KH3Cl4 [R3m, no. 160] was studied in r2SCAN, static, by perturbation theory, where its static powder d_eff equals 0.82 pm/V and its largest zero-frequency second-harmonic coefficient d for co-polarized fields equals 1.22 pm/V. KH2Cl3 [Imm2, no. 44] was studied in r2SCAN, static, by perturbation theory, where its static powder d_eff equals 1.21 pm/V and its largest zero-frequency second-harmonic coefficient d for co-polarized fields equals 2.10 pm/V. LaHgAlSe4 [Ama2, no. 40] was studied in r2SCAN, static, by perturbation theory, where its static powder d_eff equals 14.59 pm/V and its largest zero-frequency second-harmonic coefficient d for co-polarized fields equals 18.04 pm/V. NaGaGeSe4 [I-4, no. 82] was studied in r2SCAN, static, by perturbation theory, where its static powder d_eff equals 17.30 pm/V and its largest zero-frequency second-harmonic coefficient d for co-polarized fields equals 23.64 pm/V.